crystal & space group & theory & Voigt–Reuss–Hill shear modulus [GPa] & VRH-averaged elastic modulus E [GPa] & elastic stiffness coefficient c11 [GPa] & elastic stiffness coefficient c12 [GPa] & elastic stiffness coefficient c13 [GPa] & elastic stiffness coefficient c33 [GPa] \\
\hline
Ba1 Cr1 O6 P1 & P312 & MACE-MPA-0 (machine-learned potential) & 37.78 & 101.2 & 206.0 & 109.2 & 56.57 & 131.8 \\